Simulation summary

We ran r2SCAN+U on ilmenite-type ZnTiO₃ (temperature: 300) and found that its phonon thermal conductivity in the c direction at 300 K from the BTE with r2SCAN+U force constants is 5.56 W m⁻¹ K⁻¹ and its r2SCAN+U isotope effect P = κ_pure/κ_nat − 1 on the lattice thermal conductivity at 300 K is 0.86 %. When Ti₂GeO₆ in P4₂/mnm, No. 136 (temperature: 300) is calculated with r2SCAN+U+rVV10, the phonon thermal conductivity in the c direction at 300 K from the BTE with r2SCAN+U force constants is 11.03 W m⁻¹ K⁻¹ and the Δκ_L/κ_L on enriching every element to a single isotope (T = 300 K, r2SCAN+U+vdW) is 1.48 %. We ran r2SCAN+U on PbZnVO₄(OH) in P2₁2₁2₁, No. 19 (temperature: 300) and found that its phonon thermal conductivity in the c direction at 300 K from the BTE with r2SCAN+U force constants is 1.14 W m⁻¹ K⁻¹.